Simulation summary

- Cu2InAlSe4 (I-42m), electrons: HSE06 + spin-orbit coupling Seebeck coefficient at 600 K (doping 1e+18 per cm³) -334 μV/K, Seebeck coefficient at 600 K (doping 1e+19 per cm³) -155 μV/K, Seebeck coefficient at 600 K (doping 1e+20 per cm³) -58 μV/K
- thulium pentaphosphide (P2₁/m), hole-type charge carriers: r²SCAN + spin-orbit coupling (remark: The undoped crystal's own electrons and holes change the coefficient by 10 μV/K or more up to 10¹⁹ per cm³ at 600 K and up to 10²⁰ at 900 K, and the second set's often at heavier doping and lower temperature too. Those values, of which some even have their sign reversed, hang on the gap, and on giving electrons and holes the same relaxation time. r2SCAN usually makes a gap too narrow. In the DFT code and without spin-orbit coupling, HSE06 gives these bands a gap of 0.69 eV) Seebeck coefficient at 600 K (doping 1e+18 per cm³) -17 μV/K, Seebeck coefficient at 600 K (doping 1e+19 per cm³) 307 μV/K, Seebeck coefficient at 600 K (doping 1e+20 per cm³) 189 μV/K, Seebeck coefficient at 600 K (doping 1e+21 per cm³) 92 μV/K